{"formula": "double perovskite Ba2NiWO6", "xc": "r2SCANh", "Debye temperature [K]": 448}
{"formula": "orthorhombic LuNiSi3", "sg": "Cmmm, #65", "xc": "r2SCANh", "Debye temperature [K]": 499}